Simulation summary

We ran DFT-r2SCAN on Ru5Al2In (space group Cmmm) and found that its formation energy is -0.22 eV/atom.
We ran DFT-HSE06 on EuOH (space group R-3m) and found that its net magnetic moment is 2.00 μB/atom.
We ran DFT-PBEsol on Mn2Fe4CoNi5 (space group Pmm2) (-0.5% uniaxial strain along [010]) and found that its net magnetic moment is 1.23 μB/atom.
When SrMg2Ag4 (space group I4/mmm) is calculated with DFT-r2SCAN, the lattice constant a is 7.234 Å, the lattice constant c is 5.688 Å, the density is 6.335 g/cm³, the mean distance to the nearest neighbour is 2.859 Å, the shortest distance from Ag to its first shell of neighbours is 2.796 Å and the longest distance from Ag to its first shell of neighbours is 3.464 Å.